amorphous In-Ga-Zn oxide (In:Ga:Zn = 1:3:6), O atom (bonded to 1 In and 3 Zn; to 1 In and 2 Zn without the defect; 2.60 Å from the defect) at an O vacancy with one H 2.9 Å away (charge -1; as H on metal; the missing O was bonded to 1 Ga and 2 Zn; the metals nearest to the vacant site are Ga at 1.5 Å, Zn at 1.7 Å, Zn at 1.8 Å, Zn at 2.7 Å and Ga at 3.3 Å)
functional: r²SCAN
remark: not checked against measurements; a learned potential made the glass; metals trap two of the electrons, and in HSE06 such forms are almost never as stable as charge +1; without the cell's charged background, about 0.2 eV higher per unit of positive charge; with the core hole its sign may differ
initial-state contribution to the O 1s binding energy shift from the average over O atoms in the defect-free film: -0.01 eV
O 1s binding energy shift in the initial-state approximation, relative to the same atom without the defect: -0.22 eV

amorphous Ga2O3, O atom (of those within 4 Å) whose 1s level changes most at interstitial H (charge -1)
functional: LAK ΔSCF on r2SCAN geometries
remark: not checked against measurements; a learned potential made the glass; without the cell's charged background, about 0.2 eV higher per unit of positive charge; some sites aren't minima in HSE06; some sites include a lasting rearrangement of the glass; most sites probably have a lower form
avg. ΔBE(O 1s) (33 sites, vs. mean O BE of the defect-free film): -0.42 eV
O 1s BE shift vs. the defect-free film's O mean (lowest of 33 sites): -1.40 eV
XPS binding-energy shift of O 1s from the oxygen average in the defect-free film (highest value among 33 sites): 0.60 eV

aqueous Si-N scission with OH⁻ as the etching species (SiF3-NHCH3 cluster for SiCN), associative alternative to the lowest reaction path identified, at 1 M etchant with 3 more explicit waters
functional: ωB97M-V/SMD//B3LYP-D4
remark: this method missed its lab check; ωB97M-V's Si-N barriers are far below those from measured etch rates
free energy of activation ΔG_act (25 °C, max. rise from reactants or any prior minimum): 40.5 kJ mol⁻¹

Ga impurity at the (11-21) symmetric tilt boundary with [1-100] tilt axis in hexagonal close-packed Ru, A = 0.84 nm² per solute
functional: PBEsol
remark: only its sign in r2SCAN was checked against measurements
Rice-Wang embrittlement energy per solute atom, signed negative for embrittlers and positive for cohesion enhancers, solute at its lowest-energy site on either fracture surface: -1.49 eV

beta-Si3N4 in P63/m, Tc on Si's site, charge +1, spin 1, about Cs symmetry, nucleus: Si with 4 N at 1.71 to 1.75 Å, 2.95 Å from the atom with the most spin
functional: HSE06
N↑ − N↓ in the atom's Voronoi cell: 0.010 electrons
PAW-sphere s spin population of the atom: 0.004 electrons
PAW-sphere p spin population of the atom: 0.006 electrons
integrated d spin density inside the atomic PAW sphere: 0.002 electrons

homogeneous gas-phase protolytic reaction between MoOCl2I2 and HI producing MoOClI3 and HCl
functional: ωB97X-D3(BJ)
298 K reaction entropy at 1 bar: -13.8 J/(mol K)
change in zero-point energy on reaction: 3.0 kJ mol⁻¹

RP Sr5Ti4O13, (001) film clamped to the lattice of LaNiO3, space group Ccce, the ideal Ruddlesden-Popper cell's axes a ≤ b, single domain at 0 K and fixed strain
functional: LDA
remark: the same calculation in r2SCAN+rVV10 missed its lab check
effective out-of-plane k value over ±1 MV/cm: 65.1
change in out-of-plane polarization from 0 to 1 MV/cm: 5.67 μC/cm²
out-of-plane energy storage density at 1 MV/cm: 2.78 J/cm³

HF-mediated cleavage, with H3PO4, of the Si–N bond in the SiO_xN_y cluster Si(OSiH3)(NH2)2–NHSiH3 in aqueous solution, microsolvated by 3 additional H2O, c(preassociated etchant) = 1 mol/L, competing associative path, not the lowest path found
functional: r2SCAN-D4/SMD//B3LYP-D4
remark: this method missed its lab check; ωB97M-V's Si-N barriers are far below those from measured etch rates
free energy of activation ΔG_act (25 °C, max. rise from reactants or any prior minimum): 45.9 kJ mol⁻¹

F/Si(100)-(2×1) (two F per dimer, one on each atom), one impact of a neutral 75 eV Ar atom, polar angle 0°, aim offset 0.1 Å from the middle of the largest open gap between the top atoms, incoming line 1.89 Å from Si (1.2 Å below top) and 0.15 Å from Si (2.5 Å below top), 0 K substrate, at the moment the projectile feels the largest force
functional: r2SCAN+rVV10 on r2SCAN geometries
remark: not checked against measurements; one trajectory, not a mean
E_pot relative to the resting slab plus the isolated projectile: 34.93 eV

hydroxylated α-Al2O3(0001) surface with 15.3 bridging OH groups per nm², band of the Si-O stretch of O bonded to two Al and Si (mixed with the bend of OH bonded to two Al; skeletal bend at Si bonded to three C and O; one mode per cell) at the reacting site before the step O-SiMe3* + Al2Me6 → O-Al2Me5* + SiMe4 (earlier: SiMe3(NMe2) binds at O-H and loses NMe2 as HNMe2), computational cell 1.4 nm² in area
functional: rev-vdW-DF2
remark: such values missed their lab check in r2SCAN+rVV10
harmonic vibrational frequency: 907 cm-1

amorphous In-Ga oxide (In:Ga = 1:1), metal with a share of the trapped electrons at interstitial H (charge -1; with two electrons trapped on metals)
functional: LAK on r2SCAN geometries
remark: such values missed their lab check; a learned potential made the glass; some sites may ionize in a larger cell; most sites include a lasting rearrangement of the glass; most sites are probably less stable than at charge +1
mean absolute ⁷¹Ga quadrupolar coupling constant C_Q over 11 sites where that atom is Ga: 19.6 MHz
minimum absolute ⁷¹Ga quadrupolar coupling constant C_Q among 11 sites where that atom is Ga: 10.2 MHz
⁷¹Ga QCC magnitude (C_Q), max. of 11 sites where the metal is Ga: 31.1 MHz
1σ scatter in the magnitude of C_Q(⁷¹Ga) over 11 sites occupied by Ga: 6.6 MHz

4-layer stack of WSi2N4 in AbBcBbA BcCaCcB CaAbAaC BcCaCcB stacking, registry given bottom first, anions in caps
functional: r2SCAN+rVV10
lattice const. (fixed to the 1L value): 2.895 Å